Computed values

Task: estimate the r²SCAN result for Ag2Mg2AsO6 [C2/m].
Answer: Curie point Tc 39 K